Calculated properties

According to optB88-vdW//r2SCAN+rVV10, the reaction Hf(NMe2)4 → C8H23HfN4* + H* (by C-H scission; Hf(NMe2)4 = tetrakis(dimethylamido)hafnium) at a full inhibitor layer of acetic acid (bound by AcOH → C2H3O2* + ½ H2; 6.7 per nm²), less one molecule per cell, on bare Cu(111) slab (simulation cell cross-section 1.48 nm²) (remark: not checked against measurements) has an apparent barrier (transition state vs. separated reactants) of 0.17 eV and an activation energy Ea referenced to the adsorbed state of 1.14 eV.

At the r2SCAN on r2SCAN+rVV10 geometries level, the reaction Si-CH3 + H2S → Si-SH + CH4 of one molecule with one Si-CH3 bond in methylated silica glass (SiCOH) with three Si atoms for every two methyl groups (simulation cell Si27C18O45H54) (representative scissile bond of 1.84 Å, attacked Si center bearing 3 O and 1 C, departing C bearing 3 H and 1 Si, angled 111°, 111° and 111° from that bond) (remark: barely checked against measurements; the glass is a bond-switching model; probably about 0.2 eV too low, to judge by coupled cluster on molecules) shows an E(TS) − E(free molecule) − E(empty glass) of 2.54 eV and an activation energy Ea from the lowest-energy pre-reaction state at the bond of 2.38 eV.